* LaIr3Zn2 [No. 191]: HSEsol calculated band gap Eg 0.00 eV
* ordered LaTa0.5Nb1.5Ir2 [No. 21]: GGA-PBEsol N(E) within ~0.4 eV of EF 0.672 states/eV per atom, modulus of rigidity (Hill average) 54.52 GPa, modulus of elasticity (Hill average) 147.3 GPa, maximum zone-centre vibrational frequency of the computational cell 275.7 cm^-1, energy of mixing ΔE_mix (reference states: LaTa2Ir2 and LaNb2Ir2, both in space group I4/mmm) 0.624 meV/atom, Voigt-Reuss-Hill Poisson ratio ν_VRH 0.351